Calculated properties

1. CuTiZr2 (P4_2/mmc): GGA-PBEsol (remark: without LO-TO splitting) top zone-centre optical mode 263 cm-1
2. CuPd7 (Fm-3m): DFT-LDA atomic volume 13.8 Å^3/atom
3. MgSe5Sn2Zn2 (R3m): PET-OMat-S (machine-learned potential) (remark: without LO-TO splitting) top zone-centre optical mode 242 cm-1
4. ordered Al0.4In0.2Ga0.4As (Cm), ε_biax = +2.4% in the (010) plane, all other strains zero: GGA-PBEsol E_strain 13.24 meV/atom, mean in-plane stress σ∥ (positive = tensile) 3.536 GPa
5. Nb10PbSi (C2/m): BEEF-vdW (remark: doubtful: it includes the strain energy of another functional's geometry) formation energy per atom 0.00 eV/atom
6. Li2NaSb (Fm-3m): HSE12 calculated direct gap Eg,dir 2.648 eV
7. FrCdI2Cl (P4/mmm): optPBE-vdW (remark: doubtful: the cell and its end members may not have kept one structure) formation energy referenced to the Pm-3m phases of FrCdCl3 and FrCdI3 21.65 meV/atom
8. In2NTi6 (Fm-3m): PBEsol+DMFT calculated band gap 0.00 eV